Computed values

1. WTa$_3$N$_4$ (P$\bar{6}$m2, no. 187): DFT-LDA (remark: doubtful: it includes the strain energy of another functional's geometry) formation energy per atom -1.31 eV/atom
2. Pd3Cu5 (Cmmm): DFT (PBEsol) lowest optical phonon frequency at Γ (imaginary shown as negative) 77.43 cm^-1
3. Ti3CO8 (P1): HISS m$_e$* 2.93 mₑ
4. AlGa$_2$As$_3$ (P3m1, no. 156), +1.2% equibiaxial strain in (0001): HSE06 hybrid DFT calculated VBM–CBM gap 1.31 eV
5. GaMnGe (P4/nmm, no. 129): PBEsol+SOC DOS near E$_F$ (about ±0.2 eV) 0.489 states/eV per atom, maximum atom-resolved spin moment 2.333 μB, maximum on-site orbital magnetic moment (absolute value) 0.020 μB [measured: ordered moment 1.66 μB (Cu2Sb type, for Mn, M(I) site)]
6. Sn3Ge2C (I-4m2), +1% uniaxial strain along [001]: HSE06 hybrid DFT DOS near E$_F$ (about ±0.2 eV) 0.055 states/eV per atom, strain energy per atom 0.690 meV/atom, σ (uniaxial, tension positive) 0.874 GPa
7. Al6As5Sb (P3m1): PET-OMat-S+D3(BJ) (machine-learned potential) B$_0$ 68 GPa
8. AuFeSr$_2$P$_2$ (P$\bar{6}$m2, no. 187): HSE06 hybrid DFT (remark: not the ground state) maximum atom-resolved spin moment 3.184 μB